Calculated properties

Within r2SCAN, NiSi on top of Si(111), with segregated Ag is found to have a specific interface energy γ$_{i}$ of 1.30 J m-2.

the a-Zn$_{0.9}$Hf$_{0.1}$O$_{0.67}$N$_{0.29}$/Si heterojunction was studied in dielectric-dependent PBE0 (remark: a learned potential made the glass; this method failed its lab check), where its calculated E$_{g}$ of the dielectric equals 2.448 eV.

the hexagonal ZnS(10$\bar{1}$0) [4H polytype]/SrV$_{2}$O$_{6}$(100) interface was studied in r2SCAN+rVV10 with HSE06 band edges, where its band offset VBM(ZnS) − VBM(SrV$_{2}$O$_{6}$) equals 3.06 eV and its band offset CBM(ZnS) − CBM(SrV$_{2}$O$_{6}$) equals 2.30 eV.

CaAu$_{5}$ on top of 6H-SiC(0001) was studied in r2SCAN with HSE06 band edges (remark: this method failed its lab check), where its electron injection barrier equals 1.68 eV and its hole injection barrier equals 1.23 eV.

1L BiOBr contacted by Td-MoTe$_{2}$ was studied in r2SCAN+rVV10, where its unrelaxed W$_{sep}$ equals 0.214 J m-2, its interface distance d equals 3.474 angstrom, its contact work function equals 4.598 eV and its vacuum level shift on adding the 2D layer equals 0.105 eV.

Within HSE06, the Ga$_{2}$AsP(001) [zincblende (100)]/AlP(100) interface, fit 2 (remark: not checked against measurements) is found to have a band offset VBM(Ga$_{2}$AsP) − VBM(AlP) of 0.94 eV and a band offset CBM(Ga$_{2}$AsP) − CBM(AlP) of 0.44 eV.

cubic GeTe(111) with a Nb$_{4}$AlC$_{3}$(0001) overlayer was studied in r2SCAN+rVV10 with HSE06 band edges (remark: this method failed a lab check: a barrier's change between two metals on one substrate), where its electron injection barrier equals 0.07 eV and its hole injection barrier equals 0.21 eV.

Ir(111) bonded to Ti$_{2}$N(111) was studied in r2SCAN+rVV10, where its interface spacing equals 2.17 angstrom.

Within r2SCAN+rVV10, a film of CoSi$_{2}$(110) on Ca$_{3}$SiO(001) is found to have a shortest interatomic distance across the interface of 2.45 angstrom and an interface dipole of 3.06 eV.

Within r2SCAN+rVV10, a film of CuGaSe$_{2}$(101) on SrBi$_{2}$Ta$_{2}$O$_{9}$(110) is found to have a separation work of 0.72 J m-2, a shortest interatomic distance across the interface of 1.85 angstrom and an interface dipole of 0.47 eV.

Within r2SCAN+rVV10 with HSE06 band edges, NaMgAs(001) with an AuSn(10$\bar{1}$1) overlayer (remark: this method failed a lab check: a barrier's change between two metals on one substrate) is found to have an electron injection barrier of 1.03 eV and a hole injection barrier of 0.72 eV.

the GaSb/In$_{0.8125}$Ga$_{0.1875}$As$_{0.8125}$Sb$_{0.1875}$ interface, coherently strained to (001)-oriented GaSb was studied in HSE06 with spin–orbit coupling, where its band offset CBM(In$_{0.8125}$Ga$_{0.1875}$As$_{0.8125}$Sb$_{0.1875}$) − CBM(GaSb) equals -0.846 eV, its band offset VBM(GaSb) − VBM(In$_{0.8125}$Ga$_{0.1875}$As$_{0.8125}$Sb$_{0.1875}$) equals 0.404 eV, its calculated energy gap of GaSb equals 0.589 eV and its calculated energy gap of In$_{0.8125}$Ga$_{0.1875}$As$_{0.8125}$Sb$_{0.1875}$ equals 0.148 eV.

crystalline MoNb in contact with a-ZrO$_{2}$, with 7 O/nm² at the interface was studied in r2SCAN (remark: a learned potential made the glass), where its vacuum work function of the electrode cleaved from the insulator equals 5.124 eV and its rigid work of separation equals 2.768 J m-2.

a film of Mo$_{2}$C(101) on BaNiF$_{6}$(11$\bar{2}$0) was studied in r2SCAN+rVV10 (remark: this method failed a lab check: work of separation), where its separation work equals 3.17 J m-2.

a film of AlSb(110) on Y$_{2}$O$_{3}$(110) was studied in r2SCAN+rVV10, where its separation work equals 0.80 J m-2, its shortest interatomic distance across the interface equals 1.74 angstrom and its interface dipole equals 1.98 eV.

Within r2SCAN+rVV10, Al$_{3}$Sc(111) bonded to SrF$_{2}$(110) (remark: this method failed a lab check: a work of adhesion's change between two substrates) is found to have an ideal work of separation (W$_{sep}$) of 0.54 J m-2, a metal–substrate work of adhesion W$_{a}$ (not exceeding 2σ_metal) of 0.54 J m-2 and a wetting angle θ of 130 degrees.

a film of NdSe(100) on LiPd(10$\bar{1}$0) was studied in r2SCAN+rVV10, where its shortest interatomic distance across the interface equals 2.67 angstrom.

a film of SmRh(100) on NbC(100) was studied in r2SCAN+rVV10, where its separation work equals 3.32 J m-2, its shortest interatomic distance across the interface equals 2.07 angstrom and its contact potential difference Φ(SmRh) − Φ(NbC) equals 0.48 eV.

Within r2SCAN+rVV10 with HSE06 band edges, CuZn(110) bonded to SrO(001) is found to have an electron injection barrier of 2.74 eV.

a film of ZrSi$_{2}$(010) on cubic HfO$_{2}$(111) was studied in r2SCAN+rVV10 (remark: this method failed a lab check: work of separation), where its separation work equals 1.52 J m-2.

Within HSE06 with spin–orbit coupling, the ZnS$_{0.1875}$Se$_{0.8125}$/MgS interface, coherently strained to (001)-oriented GaAs is found to have a band offset CBM(MgS) − CBM(ZnS$_{0.1875}$Se$_{0.8125}$) of 0.563 eV, a band offset VBM(ZnS$_{0.1875}$Se$_{0.8125}$) − VBM(MgS) of 1.573 eV, a calculated energy gap of ZnS$_{0.1875}$Se$_{0.8125}$ of 2.399 eV and a calculated energy gap of MgS of 4.534 eV.

Within dielectric-dependent PBE0, the a-Zr$_{0.9}$Nb$_{0.1}$O$_{1.49}$N$_{0.37}$/SiGe heterojunction (remark: a learned potential made the glass; this method failed its lab check) is found to have a calculated E$_{g}$ of the dielectric of 3.948 eV.

P4/nmm SnO(001) on P-4m2 Si3Ge(110) [diamond structure (100)] was studied in r2SCAN+rVV10 with HSE06 band edges, where its band offset VBM(SnO) − VBM(Si$_{3}$Ge) equals 0.08 eV and its band offset CBM(SnO) − CBM(Si$_{3}$Ge) equals -0.50 eV.

a film of tetragonal YSi$_{2}$(001) on SiO$_{2}$(001) (I$\bar{4}$2d) was studied in r2SCAN+rVV10, where its shortest interatomic distance across the interface equals 1.71 angstrom and its interface dipole equals -1.79 eV.

a film of BaSiO$_{3}$(001) on InSe(0001) (P6$_{3}$/mmc) was studied in r2SCAN+rVV10, where its separation work equals 0.29 J m-2, its shortest interatomic distance across the interface equals 3.18 angstrom and its interface dipole equals -0.42 eV.

Within HSE06, the AlAs(110)/CuBr(110) interface (remark: not checked against measurements) is found to have a band offset VBM(AlAs) − VBM(CuBr) of 0.41 eV and a band offset CBM(AlAs) − CBM(CuBr) of 0.20 eV.

Within r2SCAN+rVV10, a film of t-HfO$_{2}$(100) on Zn$_{2}$SnO$_{4}$(100) [spinel (110)] is found to have a separation work of 2.30 J m-2, a shortest interatomic distance across the interface of 1.94 angstrom and an interface dipole of -1.44 eV.

the AlGaAs$_{2}$(112) [zincblende (110)]/HfPdSn(110) interface was studied in r2SCAN+rVV10 with HSE06 band edges, where its band offset VBM(AlGaAs$_{2}$) − VBM(HfPdSn) equals -0.52 eV and its band offset CBM(AlGaAs$_{2}$) − CBM(HfPdSn) equals 0.65 eV.

a film of LaCd(111) on Nb$_{2}$O$_{5}$(100) was studied in r2SCAN+rVV10 (remark: this method failed a lab check: work of separation), where its separation work equals 1.96 J m-2.

Within r2SCAN+rVV10, a film of AlInAs$_{2}$(112) [zincblende (110)] on AlInP$_{2}$(100) [zincblende (110)], fit 3 is found to have a separation work of 1.94 J m-2, a shortest interatomic distance across the interface of 2.37 angstrom and an interface dipole of -0.18 eV.

Within r2SCAN+rVV10, a film of SmRh(110) on SrO(100) (remark: this method failed a lab check: work of separation) is found to have a separation work of 0.87 J m-2.

the InSb(110)/ZnSnSb$_{2}$(110) interface was studied in r2SCAN+rVV10 (remark: not checked against measurements), where its band offset VBM(InSb) − VBM(ZnSnSb$_{2}$) equals -0.12 eV and its band offset CBM(InSb) − CBM(ZnSnSb$_{2}$) equals -0.29 eV.